Experimentally, GaTe (C2/m) has a hole mass of 1.34 m_e (monoclinic).
Task: estimate the GLLB-SC result for m-GaTe.
Answer: harmonic average of the effective mass of holes over crystal directions 0.379 m0

Task: estimate the DFT (r2SCAN) result for a neutral Y vacancy defect (3-fold site) in Y3N2 in R-3m (35-atom cell, N-rich).
Answer: formation energy -0.06 eV

Task: estimate the PET-OMat-S (machine-learned potential) result for NbAs2 in C2/m.
Answer: formation energy per atom -0.48 eV atom⁻¹

Q: What does DFT (r2SCAN) give for a neutral Ga vacancy defect in MgLaPd2Ga in I-4m2 (25-atom cell)?
A: The density of states N(E) averaged over approximately EF ± 0.4 eV is 0.528 states/eV per atom.

Q: What does DFT (r2SCAN) give for a (110) slab of Sc4Ru3Si in P4/mmm (4.6 Å film)?
A: The density of states N(E) averaged over approximately EF ± 0.2 eV is 0.846 states/eV per atom.

Q: What does DFT-PBEsol give for In4PAs3 in Pmn2_1?
A: The lowest q = 0 optical phonon frequency ν_opt (minus sign if imaginary) is 31.72 cm⁻¹.

Task: estimate the DFT-PBEsol result for AuAg4In in Cmmm.
Answer: lowest q = 0 optical phonon frequency ν_opt (minus sign if imaginary) 70.26 cm⁻¹

Task: estimate the hybrid DFT (HSE06) result for WO2F2 in Cc.
Answer: computed direct gap Eg,dir 4.485 eV

Task: estimate the r2SCAN+D3(BJ) result for a Se-for-S substitution in BSF in Amm2 (1 in 8).
Answer: computed largest gap near EF 2.856 eV and computed HOMO-LUMO gap 2.856 eV

Q: What does DFT (r2SCAN) give for Zr substituting for Sn in Ti3Sn in Pm-3m (1 in 8)?
A: The density of states N(E) averaged over approximately EF ± 0.4 eV is 1.278 states/eV per atom.

Task: estimate the DFT (r2SCAN) result for Pt3ZnSb2 in Cmcm.
Answer: volume 19.4 Å^3/atom

Q: What does HISS give for a (100) slab of MgPt2In in I4/mmm (6.2 Å film)?
A: The workfunction is 4.15 eV.